Simulation summary

HfTiSi (010) (#62), slab thickness = 9.1 Å
functional: MGGAC
work function Φ: 3.9 eV

Au6CuAgSn6 (#146)
functional: vdW-DF3-opt1
electronic density of states near the Fermi level (within about 0.4 eV): 0.357 states/eV per atom

CaSiN2 (Pna21), P substituting for N (site 1 of 2), 1 in 16
functional: HSE06
remark: doubtful: it includes the strain energy of another functional's geometry
substitution energy: 2.3 eV

Y2Pd6B (#225), substitutional zinc on the palladium site (Zn(Pd)), 1 out of 24
functional: r2SCAN
electronic density of states near the Fermi level (within about 0.4 eV): 0.388 states/eV per atom

FeCo4Pd6Cu (#25)
functional: r2SCAN
magnetization M: 1.1 μB/atom

CrRh6Ga (#123), neutral gallium-on-chromium antisite defect (Ga(Cr)), periodic cell with 32 atoms
functional: r2SCAN
electronic density of states near the Fermi level (within about 0.4 eV): 0.937 states/eV per atom
spin polarisation of the electronic states near the Fermi level: 15.59 %
total spin moment ms of the cell: 3.588 μB
maximum local spin moment: 2.392 μB

TiVMn2S8 (#2)
functional: PBEsol+DMFT
maximum PM-phase persistent d-shell moment: 2.934 μB
largest unscreened (instantaneous) d-shell local moment: 3.204 μB

K2Na3AuO4 (#12), neutral sodium monovacancy (V(Na)) (site 1 of 2), vs. pure elements, 30 atoms/cell
functional: r2SCAN
defect formation energy: 3.3 eV

La5Sn2Ge (#55)
functional: PET-OMat-S (machine-learned potential)
heat of formation: -0.7 eV/atom

RuNi2Ga3 (#123)
functional: r2SCAN
electronic density of states near the Fermi level (within about 0.2 eV): 0.350 states/eV per atom

Sc4TiIr5 (#123)
functional: PET-OMAD-S (machine-learned potential)
volume per atom: 16 Å³/atom

Ag4Al3 (Immm), (100) surface, 7.6 Å film
functional: r2SCAN
specific surface energy: 1.0 J m⁻²

Pt5NiP (#123), substitutional arsenic on the phosphorus site (As(P)), 1 out of 4
functional: PBEsol
remark: doubtful
ΔV/V (per-atom volumes): 1.259 %

α2-Ti3Al (10-11), slab thickness = 10.1 Å
functional: PET-MAD-S 1.6 (machine-learned potential)
specific surface energy: 2.4 J m⁻²

Ba8Bi5Te (#82), neutral carbon interstitial defect (C(i)), periodic cell with 28 atoms
functional: HSE06
remark: doubtful: the average over energy may be far from the value at the Fermi level itself, and can even change the other way
electronic density of states near the Fermi level (within about 0.4 eV): 0.241 states/eV per atom

Ti5GeSi2 (#40), substitutional manganese on the titanium site (Mn(Ti)) (site 4 of 5), 1 out of 20
functional: EV93
electronic density of states near the Fermi level (within about 0.4 eV): 0.689 states/eV per atom
spin polarisation of the electronic states near the Fermi level: 3.20 %
total spin moment ms of the cell: 3.396 μB
maximum local spin moment: 3.013 μB